Computed values

Calculations on P42/nmc tetragonal Hf0.5Zr0.5O2 containing 6.25% germanium and 6.25% titanium on the metal sites (stress-free, one quasi-random Hf14Zr14Ge2Ti2O64 cell) with r2SCAN meta-GGA (remark: the same calculation in r2SCAN+rVV10 missed its lab check) yield an energy difference from the polar Pca2_1 phase, E − E(Pca2_1) of 0.4 meV per formula unit.
Calculations on an In atom (bonded to 5 O at 2.05 to 2.28 Å) (the higher in coupling of 2 such) in amorphous In2O3 (a-In2O3) (defect-free, quenched sample 5) with r2SCAN meta-GGA (remark: such values missed their lab check, which had only other elements; a learned potential made the glass) yield a quadrupole coupling constant C_Q of ¹¹⁵In of 148 MHz and an electric-field-gradient (EFG) asymmetry η of 0.30.
Calculations on In migration by the vacancy mechanism in Mo3Al (Pm-3n) (on Mo's site, paired with a vacancy of Mo, rich limits set by the pure elements or spontaneous vacancies, ignoring other compounds) with RPBE on r2SCAN geometries (remark: the same calculation in r2SCAN missed its lab check; an upper bound; diffusion in real samples may be far faster) yield an activation energy of diffusion with equilibrium vacancies, Mo-rich of 5.34 eV and an activation energy of diffusion with equilibrium vacancies, Al-rich of 5.03 eV.
With rev-vdW-DF2, we obtain for the fragmentation of surface-bound Ni(PF3)3 into Ni(PF3)2 and PF3 adsorbates on NiSi(010) (Ni and Si in the terminating layer, unit cell edges b < a < c) (remark: this method missed its lab check; the surface itself rearranges) an activation barrier relative to the adsorbed reactant of 0.18 eV.
Calculations on Ge solute in cubic hafnium carbide (#225) (rich limits set by the pure elements or spontaneous vacancies, ignoring other compounds) with r2SCAN meta-GGA (remark: not checked against measurements) yield an activation energy for interstitial diffusion at equilibrium under Hf-rich conditions, referenced to the most stable site of 7.67 eV and an activation energy for interstitial diffusion at equilibrium under C-rich conditions, referenced to the most stable site of 6.22 eV.
Calculations on Al(CH3)3(ads) → Al(CH3)2(ads) + CH3(ads) on CoAl(110) (Al/Co termination, Al precoverage 14.3 nm⁻²) (0.91 nm² cell) with r2SCAN+rVV10//rev-vdW-DF2 (remark: this method puts whole depositions too far uphill; an adsorbed state may be short-lived; it may split as it lands; the slab's lower magnetic state isn't used) yield a reaction energy relative to isolated adsorbed species, without coadsorbate interactions of -0.19 eV.
Calculations on hexagonal silicon (#194) (hexagonal-diamond structure, in shear on (0001) along [1-100], other stresses relaxed) with r2SCAN meta-GGA yield an interatomic distance of the Si-Si neighbours stretched most by the load at 0% strain in shear of 2.351 angstrom, an interatomic distance of the Si-Si neighbours stretched most by the load at 1.4% strain in shear of 2.355 angstrom, an interatomic distance of the Si-Si neighbours stretched most by the load at 3.5% strain in shear of 2.362 angstrom, an interatomic distance of the Si-Si neighbours stretched most by the load at 7% strain in shear of 2.373 angstrom, an interatomic distance of the Si-Si neighbours stretched most by the load at 10.5% strain in shear of 2.385 angstrom and an interatomic distance of the Si-Si neighbours stretched most by the load at 14% strain in shear of 2.399 angstrom.
Calculations on an O atom (bonded to C, and to Mg of the surface; one of 2 alike) of intact adsorbed CoCp(CO)2 on pristine MgO(100) (coverage 0.71 per nm²) with r2SCAN on r2SCAN+rVV10 geometries yield a ground-state QTAIM charge of O of -1.20 e.
With HSE06 hybrid DFT, we obtain for the (Be_Ga + P_N) complex in wurtzite gallium nitride (in its lowest form at each charge) (remark: not checked against measurements) a relaxation volume (charge state +1, electron reservoir at the VBM) of 7.2 Å^3, a trace of the relaxation volume tensor for q = +1, E_F at the CBM of 13.3 Å^3, a strain derivative of the defect formation energy, dE_f/dε, for biaxial tension in the (001) plane, q = +1, E_F at the VBM of -90 meV/%, a minimum ∂E_form/∂ε over orientations, uniaxial tension along [100] with lateral relaxation, charge state +1, Fermi level at E_v of -140 meV/% and a maximum strain derivative of the defect formation energy over orientations, uniaxial tension along [100], charge state +1, Fermi level at the VBM of 88 meV/%.
With r2SCAN meta-GGA, we obtain for Hf on La's site next to interstitial O in hexagonal La2O3 (P-3m1) (charge -1, C3 but nearly C3v symmetry, local vibrational mode: the 4th highest of 4, mainly a stretch of Hf-O) (remark: the structure may be metastable in r2SCAN; may lie within the host's longitudinal optical band) a squared amplitude of the normalized mass-weighted eigenvector on one O atom at a distance of 2.43 Å from the defect O of 0.22, a fractional contribution of the defect's oxygen atom to the kinetic energy of the mode of 0.13, a squared amplitude of the normalized mass-weighted eigenvector on one O atom at a distance of 2.98 Å from the defect O of 0.09, a fraction of the mode's kinetic energy on a nearby O atom (largest contribution among 3 such atoms) of 0.08, a mode kinetic energy fraction on the 2nd-largest contributor of 3 nearby O atoms of 0.08 and a normalised kinetic energy distribution (KED) weight of the O atom contributing 3rd most to the mode out of 3 nearby of 0.07.
Calculations on the (Be_Si + Mg_Si) complex in 4H-silicon carbide (#186) (4H polytype, charge 0, spin 1, on the hexagonal site of Si and the hexagonal site of Si, about C1 symmetry, nucleus: C with 3 Si at 1.85 to 1.86 Å and 1 Mg at 2.16 Å, 3.39 Å from the atom with the most spin) with PBEsol on HSE06 geometries (remark: may be spin-contaminated) yield a ¹³C Fermi contact term a of 11.9 MHz, a ¹³C anisotropic hyperfine parameter b (A∥ = a + 2b) of 11.9 MHz and a net unpaired spin inside the atomic Voronoi polyhedron of 0.269 electrons.
With all-electron r2SCAN ΔSCF on r2SCAN+rVV10 geometries, we obtain for a Mo atom (bonded to 6 F) of gaseous molybdenum hexafluoride (MoF6) (isolated molecule) (remark: its lab check passed, but lacked some of these elements; less sure for a transition metal in a compound) a core-level Mo 3d5/2 binding-energy shift relative to Mo bonded to 6 C in gaseous hexacarbonylmolybdenum of 8.56 eV.
Calculations on MoBr4_ad on the Si termination of tetragonal MoSi2(112) already bearing Br adatoms at an areal density of 6.5 nm⁻² (1.24 nm² cell) with RPBE//rev-vdW-DF2 (remark: the layer has a lower arrangement that the search missed; a rough estimate, and no saddle; the path's top lies elsewhere) yield an E_pen through the adlayer (relative to the gas phase) of 4.33 eV.
Calculations on the transition state for anionic OH⁻ cleavage of the Ga-O bond in the Ga2O3 model cluster GaCl2(H2O)-OGa(OH)2(H2O), in aqueous solution (3 further explicit waters, etchant at 1 mol/L, hydrolysis; at this point: Ga-O breaks) with ωB97M-V/SMD//B3LYP-D4 yield a bond order (Wiberg) of the Ga–O linkage to the departing fragment of 0.16, an IAO partial charge of the central Ga of 1.03 e and an IAO atomic charge on the departing O atom of -0.86 e.
With r2SCAN+rVV10, we obtain for the band of the antisymmetric C-H stretch of CH3 bonded to Si (the higher in wavenumber of 2 such; 2 modes per cell) at the reacting site after the step SiMe3(NMe2) → SiMe3* + NMe2* on bare Al(111) (1.1 nm² cell) (remark: the product may have lower forms) an average interatomic distance in the bonds that stretch of 1.092 angstrom and a Cartesian interatomic force constant along the bond of 30.6 eV/Å².
With r2SCAN meta-GGA, we obtain for a Ga atom (bonded to 4 O; 3.70 Å from the defect) at an O vacancy with one H 2.4 Å away (charge -1; as H on metal; the missing O was bonded to 1 Ga and 3 Zn; the metals nearest to the vacant site are Zn at 1.6 Å, Ga at 1.8 Å, Zn at 2.0 Å, Zn at 2.5 Å and Zn at 3.5 Å) in amorphous Ga-Zn-O with Ga:Zn = 1:2 (remark: not checked against measurements; a learned potential made the glass; metals trap two of the electrons, and in HSE06 such forms are almost never as stable as charge +1; without the cell's charged background, about 0.2 eV higher per unit of positive charge; with the core hole its sign may differ) a Ga 1s XPS binding energy shift (initial-state approximation) referenced to the mean of all Ga sites in the defect-free film of 0.02 eV and an initial-state ΔBE(Ga 1s) vs. the same atom without the defect of -0.09 eV.
Calculations on the band of the antisymmetric Ru-C stretch of CH bonded to two C and Ru (mixed with the skeletal bend at CH bonded to two C and Ru; the higher in wavenumber of 2 such; 3 modes per cell) at the reacting site after the step Ru(EtCp)2 → C14H17Ru* + H* (Ru(EtCp)2 dissociates at a C-H bond of an ethyl's CH3) on bare Ir(111) (1.0 nm² cell) with r2SCAN+rVV10 (remark: such values missed their lab check in r2SCAN+rVV10; the product may have lower forms) yield a lowest harmonic normal-mode frequency within the band of 422 cm^-1 and a maximum harmonic wavenumber among the band's modes of 479 cm^-1.
With LAK on r2SCAN geometries, we obtain for an O atom (bonded to 3 In and 1 Ga; 2.68 Å from the defect) at an O vacancy (charge 0; the missing O was bonded to 2 In and 2 Ga; nearest metals In at 1.9 Å, Ga at 2.1 Å, Ga at 2.2 Å, In at 2.4 Å and Zn at 2.9 Å) in amorphous phase of In-Ga-Zn-O with 2:1:2 cation stoichiometry (remark: such values missed their lab check; a learned potential made the glass; it may ionize in a larger cell) a ¹⁷O NMR quadrupolar coupling parameter C_Q of 1.85 MHz.
With rev-vdW-DF2, we obtain for adsorbed HCO on Ru(10-15) (cyclopentadienyl precoverage 1.8 nm⁻²) (1.69 nm² cell) a minimum adsorbate–surface C–Ru distance of 2.09 angstrom, a minimum adsorbate–surface H–Ru distance of 1.84 angstrom, a minimum adsorbate–surface O–Ru distance of 2.15 angstrom, an intra-adsorbate C–H bond length of 1.22 angstrom and an intra-adsorbate C–O bond length of 1.36 angstrom.
With ωB97X-D3(BJ), we obtain for the reactant complex of the gas-phase ligand exchange Mo((CH3)3CN)2Cl2 + BH3 → MoH((CH3)3CN)2Cl + BH2Cl (singlet) a d(Mo–Cl) for the bond broken by the reaction of 2.28 angstrom, a Mayer bond order (MBO) of the Mo–Cl bond cleaved during the reaction of 1.04, a d(B–H) for the bond broken by the reaction of 1.26 angstrom, a Mayer bond order (MBO) of the B–H bond cleaved during the reaction of 0.70, a Mo–H separation for the bond created by the reaction of 2.10 angstrom and a Mayer bond order (MBO) of the Mo–H bond created during the reaction of 0.26.
With harmonic transition-state theory on RPBE//rev-vdW-DF2, we obtain for CHCCHCC* → CCCHCC* + H* on Al/Ru-terminated RuAl(110) a log10(k_f/s⁻¹) at 200 °C of 3.9, a log10(k_f/s⁻¹) at 300 °C of 5.6, a log10(k_f/s⁻¹) at 400 °C of 6.8 and a log10 of the site-normalized backward rate constant in s⁻¹ at unit coverages, 300 °C of 7.6.
Calculations on polar Pca2₁ HfO2 with cation-site fractions of 6.25% Y and 6.25% P (stress-free, one quasi-random Hf28Y2P2O64 cell, single domain, axis 1 the long one and 3 along the polarization as counted from fluorite) with DFT-LDA (remark: not checked against measurements) yield a piezoelectric coefficient d33 of -5.6 pm/V, a piezoelectric coefficient d31 of 4.8 pm/V, a piezoelectric coefficient d32 of -5.3 pm/V, a piezoelectric coefficient d15 of -3.2 pm/V, a piezoelectric coefficient d24 of 12.8 pm/V and a thin-film piezoelectric coefficient d33,f along c, substrate-clamped of -5.72 pm/V.
With ωB97M-V/SMD//B3LYP-D4, we obtain for aqueous HF etching of the Si–O bond of Si(OH)3-OC(O)CH3 (cluster model of deposited SiO2) (3 further explicit waters, etchant at 1 mol/L, associative path) (remark: this method missed its lab check) an E_el(reactant complex) − E_el(separated reactants) of -37.0 kJ/mol, an electronic energy of the first transition structure (Si–F formation accompanied by 2 H transfers) measured from the reactants at infinite separation of -17.3 kJ/mol, an electronic energy ΔE of the first intermediate (an adduct) with the separated reactants as zero of -64.1 kJ/mol, an electronic energy change from the isolated reactants to transition state 2 (hydrogen transfer) of -48.6 kJ/mol, an INT2 (adduct) electronic energy relative to infinitely separated reactants of -48.9 kJ/mol and an E_el(TS3, Si–O breaking and H transfer) − E_el(separated reactants) of -46.1 kJ/mol.
With transition-state theory on RPBE with r2SCAN+rVV10's prefactor, we obtain for one Au atom adsorbed on the Cu(100) slab with an applied equibiaxial tensile strain of 1.5% (remark: not checked against measurements) a single-path hopping rate in the most favourable direction at 25 °C of 9800 s⁻¹, a single-path hopping rate in the most favourable direction at 100 °C of 460000 s⁻¹, a single-path hopping rate in the most favourable direction at 250 °C of 3.7e+07 s⁻¹ and a single-path hopping rate in the most favourable direction at 400 °C of 4.3e+08 s⁻¹.
Calculations on the third intermediate in the aqueous cleavage of the Ge-N bond of GeF3-NHGe(OH)3 (a cluster model of the oxidised surface of a nitride of Ge) by HF2⁻ (3 further explicit waters, etchant at 1 mol/L, associative path; at this point: adduct) with ωB97M-V/SMD//B3LYP-D4 yield a bond order (Wiberg) of the Ge–N linkage to the departing fragment of 0.58, an IAO partial charge of the central Ge of 1.85 e, an IAO atomic charge on the departing N atom of -0.90 e and a bond order (Wiberg) of the new Ge–O linkage of 0.79.
With PBE0-D3(BJ)//ωB97X-D3(BJ), we obtain for the gas-phase reaction MoO2(acac)2 + C6H5OH → MoO2(OC6H5)(acac) + Hacac (second reactant: a molecular model of a phenolic hydroxyl; surface modeled: an oxidised carbon mask, or a resist; Hacac: acetylacetone (enol), acac: acetylacetonate) (remark: not checked against measurements) a Δ_rH(298 K) of 12.9 kJ/mol.
Calculations on Mo on Zn's site in wurtzite ZnO (P63mc) (charge +2, spin 1, about C3v symmetry, nucleus: O with 4 Zn at 1.92 to 1.99 Å, 4.35 Å from the atom with the most spin, mean of 6 alike) with DD-PBE0 on HSE06 geometries yield an isotropic ¹⁷O HFCC of -1.00 MHz, an anisotropic ¹⁷O hyperfine coupling constant b (A∥ = a + 2b) of -0.26 MHz, a ¹⁷O nuclear quadrupole coupling e²Qq/h of -0.57 MHz and a net unpaired spin inside the atomic Voronoi polyhedron of 0.002 electrons.
Calculations on inward diffusion of H at the Si-terminated (011) facet of MnP-type RhSi (axes b < a < c, the most weakly bound atom of an adsorbed layer of 10.1 H atoms/nm² (8 per cell), with the others left on the surface, from its most stable site on the surface to that up to 2.15 Å deep, no tunneling) with BEEF-vdW + harmonic transition-state theory on rescaled rev-vdW-DF2 geometries and vibrations (remark: not checked against measurements) yield a decadic logarithm of the 200 °C rate coefficient in s⁻¹ of 2.0, a decadic logarithm of the 300 °C rate coefficient in s⁻¹ of 3.8 and a decadic logarithm of the 400 °C rate coefficient in s⁻¹ of 5.2.
With ωB97X-D3(BJ), we obtain for the gas-phase abstraction channel Ni(dmap)2 + CH3 → Ni(CH3N(CH3)CH2C(CH3)O)(dmap) + CH4 (dmap: 1-dimethylamino-2-propoxide) a ΔS_rxn at 298 K and 1 bar of 37.4 J/(mol K) and a ZPE contribution to the enthalpy of reaction of -1.9 kJ/mol.
Calculations on the reaction Ta-N-H* + Ti(NMe2)4 → Ta-N-Ti(NMe2)3* + HNMe2 (next cycle's ligand exchange; following N-H* + TaCl5 → N-TaCl4* + HCl and then N-TaCl4* + NH3 → N-TaCl3(NH2)* + HCl and then N-TaCl3(NH2)* + NH3 → N-TaCl2(NH2)2* + HCl and then N-TaCl2(NH2)2* + NH3 → N-TaCl(NH2)3* + HCl and then N-TaCl(NH2)3* + NH3 → N-Ta(NH2)4* + HCl; the grafted Ta is bonded to one NH of the surface) on β-Si3N4(0001) with 6.0 NH2 and 6.0 NH per nm² (1.50 nm² cell) with r2SCAN+rVV10 (remark: other bonds change too; charges from the smooth valence density) yield an AIM charge of the reacting H atom in the transition structure of 0.48 e and an AIM charge of the reacting Ti atom in the transition structure of 2.13 e.
With r2SCAN meta-GGA, we obtain for a Ga atom (bonded to 5 O at 1.87 to 1.95 Å) in amorphous Ga-Zn oxide (Ga:Zn = 2:1) (defect-free, quenched sample 5) (remark: such values missed their lab check; a learned potential made the glass; the sign means little, as η is near 1) a ⁷¹Ga quadrupolar coupling constant C_Q of -11.5 MHz and an electric-field-gradient (EFG) asymmetry η of 0.93.
Calculations on an O atom (bonded to 2 Ga and 1 Zn at 1.83 to 1.98 Å) in amorphous phase of In-Ga-Zn-O with 1:4:1 cation stoichiometry (defect-free, quenched sample 8) with r2SCAN meta-GGA (remark: such values missed their lab check; a learned potential made the glass) yield a ¹⁷O NMR quadrupolar coupling parameter C_Q of 5.34 MHz and an electric-field-gradient (EFG) asymmetry η of 0.83.